| Compound | Case | Method | Remark | Total electron-impact ionization cross section at 100 eV [Å²] | Total electron-impact ionization cross section at 200 eV [Å²] | Total electron-impact ionization cross section at 500 eV [Å²] | Total electron-impact ionization cross section at 1000 eV [Å²] |
|---|---|---|---|---|---|---|---|
| gaseous SiH3(nBu) | name: butylsilane | binary-encounter-Bethe (BEB) theory on G0W0 levels//ωB97X-D3(BJ) | not checked against measurements | 15.6 | 12.0 | 6.88 | 4.13 |
| gaseous NiCl2(OH2) | name: aquadichloronickel | binary-encounter-Bethe (BEB) theory on G0W0 levels//ωB97X-D3(BJ) | not checked against measurements | 12.1 | 10.2 | 6.44 | 4.04 |
| gaseous GaCl2(OiPr) | name: dichloro(isopropoxo)gallium | binary-encounter-Bethe (BEB) theory on G0W0 levels//ωB97X-D3(BJ) | not checked against measurements | 18.8 | 15.2 | 9.22 | 5.70 |
| gaseous POI | name: iodooxophosphorus | binary-encounter-Bethe (BEB) theory on G0W0 levels//ωB97X-D3(BJ) | not checked against measurements | 9.34 | 7.14 | 4.07 | 2.44 |
| gaseous HfCl3I | name: trichloroiodohafnium | binary-encounter-Bethe (BEB) theory on G0W0 levels//ωB97X-D3(BJ) | not checked against measurements | 18.0 | 13.7 | 7.74 | 4.63 |
| gaseous PtF3 | name: platinum trifluoride | binary-encounter-Bethe (BEB) theory on G0W0 levels//ωB97X-D3(BJ) | not checked against measurements | 9.14 | 8.21 | 5.36 | 3.39 |
| gaseous Hf(OH)4 | name: tetrahydroxohafnium | binary-encounter-Bethe (BEB) theory on G0W0 levels//ωB97X-D3(BJ) | not checked against measurements | 12.7 | 10.8 | 6.67 | 4.13 |
| gaseous LaCl2(NCO) | name: dichloro(isocyanato)lanthanum | binary-encounter-Bethe (BEB) theory on G0W0 levels//ωB97X-D3(BJ) | not checked against measurements | 16.4 | 13.0 | 7.60 | 4.60 |
| gaseous Si(iBu)F3 | name: trifluoro(isobutyl)silane | binary-encounter-Bethe (BEB) theory on G0W0 levels//ωB97X-D3(BJ) | not checked against measurements | 16.4 | 13.7 | 8.44 | 5.21 |
| gaseous InCl2(hfac) | name: dichloro(hexafluoroacetylacetonato)indium | binary-encounter-Bethe (BEB) theory on G0W0 levels//ωB97X-D3(BJ) | not checked against measurements | 27.1 | 23.7 | 15.1 | 9.50 |
| gaseous SnCl3(OtBu) | name: (tert-butoxo)trichlorotin | binary-encounter-Bethe (BEB) theory on G0W0 levels//ωB97X-D3(BJ) | not checked against measurements | 25.3 | 19.8 | 11.5 | 6.91 |
| gaseous HfF4(PMe3) | name: tetrafluoro(trimethylphosphine)hafnium | binary-encounter-Bethe (BEB) theory on G0W0 levels//ωB97X-D3(BJ) | not checked against measurements | 20.5 | 17.3 | 10.7 | 6.62 |
| gaseous WOCl4 | name: tetrachlorooxotungsten | binary-encounter-Bethe (BEB) theory on G0W0 levels//ωB97X-D3(BJ) | not checked against measurements | 18.4 | 14.5 | 8.49 | 5.13 |
| gaseous GeH3Cl | name: chlorogermane | binary-encounter-Bethe (BEB) theory on G0W0 levels//ωB97X-D3(BJ) | not checked against measurements | 7.64 | 5.71 | 3.18 | 1.89 |
| gaseous CrO2Me2 | name: dimethyldioxochromium | binary-encounter-Bethe (BEB) theory on G0W0 levels//ωB97X-D3(BJ) | not checked against measurements | 12.7 | 10.7 | 6.61 | 4.09 |
| gaseous CuCl(PF3) | name: chloro(trifluorophosphine)copper | binary-encounter-Bethe (BEB) theory on G0W0 levels//ωB97X-D3(BJ) | not checked against measurements | 12.3 | 11.2 | 7.49 | 4.83 |
| gaseous Ga(NCO)3 | name: tris(isocyanato)gallium | binary-encounter-Bethe (BEB) theory on G0W0 levels//ωB97X-D3(BJ) | not checked against measurements | 15.8 | 13.7 | 8.76 | 5.54 |
| gaseous H3PO4 | name: phosphoric acid | binary-encounter-Bethe (BEB) theory on G0W0 levels//ωB97X-D3(BJ) | not checked against measurements | 9.80 | 8.44 | 5.28 | 3.28 |
| gaseous PtOCl | name: chlorooxoplatinum | binary-encounter-Bethe (BEB) theory on G0W0 levels//ωB97X-D3(BJ) | not checked against measurements; a ground state's spin is unsure; spin-contaminated | 10.4 | 8.53 | 5.16 | 3.17 |
| gaseous Ta(NEt)Cl3 | name: trichloro(ethylimido)tantalum | binary-encounter-Bethe (BEB) theory on G0W0 levels//ωB97X-D3(BJ) | not checked against measurements | 21.6 | 16.9 | 9.81 | 5.91 |
| gaseous CuCl(NH2) | name: amidochlorocopper | binary-encounter-Bethe (BEB) theory on G0W0 levels//ωB97X-D3(BJ) | not checked against measurements | 9.25 | 8.16 | 5.37 | 3.45 |